DFT results

formula; symmetry; case; functional; remark; result
SSeZn2; R3m, rhombohedral; temperature: 300; r2SCAN+rVV10; -; "max. principal κL (300 K, BTE, r2SCAN) 18.07 W/(m·K); mean κ_lat at 300 K with no phonon–isotope scattering (r2SCAN phonon BTE) 18.75 W/(m·K); proportion of heat-carrying phonon scattering due to four-phonon interactions in an r2SCAN BTE calculation at 300 K 14.6 %; κ-weighted median phonon MFP (r2SCAN, BTE, 300 K) 276.8 nm; lattice thermal conductivity along the a axis at 300 K from the Boltzmann transport equation with r2SCAN 18.07 W/(m·K); lattice thermal cond. κ_latt ∥ b (T = 300 K, r2SCAN, Boltzmann eq.) 18.07 W/(m·K)"
Au4Se4Si; I-42m, tetragonal; temperature: 300; r2SCAN+rVV10; -; "max. principal κL (300 K, BTE, r2SCAN) 1.51 W/(m·K); mean κ_lat at 300 K with no phonon–isotope scattering (r2SCAN phonon BTE) 1.27 W/(m·K); proportion of heat-carrying phonon scattering due to four-phonon interactions in an r2SCAN BTE calculation at 300 K 24.6 %; κ-weighted median phonon MFP (r2SCAN, BTE, 300 K) 26.7 nm; lattice thermal conductivity along the a axis at 300 K from the Boltzmann transport equation with r2SCAN 1.51 W/(m·K); lattice thermal cond. κ_latt ∥ b (T = 300 K, r2SCAN, Boltzmann eq.) 1.51 W/(m·K)"
PbSn2GeTe4; Cm; -; r2SCAN+rVV10; -; max. principal κL (300 K, BTE, r2SCAN) 1.03 W/(m·K)
B2O6VZr; R-3, rhombohedral; temperature: 300; DFT-r2SCAN; without scattering by spins; "max. principal κL (300 K, BTE, r2SCAN) 12.15 W/(m·K); mean κ_lat at 300 K with no phonon–isotope scattering (r2SCAN phonon BTE) 11.59 W/(m·K); lattice thermal conductivity along the a axis at 300 K from the Boltzmann transport equation with r2SCAN 12.15 W/(m·K); lattice thermal cond. κ_latt ∥ b (T = 300 K, r2SCAN, Boltzmann eq.) 12.15 W/(m·K); lattice thermal conductivity κL in the c direction at 300 K from the phonon BTE with the r2SCAN functional 9.71 W/(m·K)"